When rhombohedral Cs2AuH (R-3m) is calculated with PET-MAD-S 1.6 (machine-learned potential), the compression modulus is 9 GPa. We ran GW (G0W0@PBEsol) on tetragonal TlK4CuO2S (P4/mmm) and found that its computed bandgap is 2.30 eV. When rhombohedral perovskite KNbO3 ((0001)-plane biaxial strain: +2%, cell clamped out of plane) is calculated with r2SCANh, the computed bandgap is 3.75 eV. We ran r2SCAN meta-GGA on Zr2GeC (R3m) (on the lattice of Ti2GeC) and found that its average DOS within approximately ±0.2 eV of the Fermi level is 0.363 states/eV per atom and its ⟨vF⟩ is 5.650 10⁵ m/s.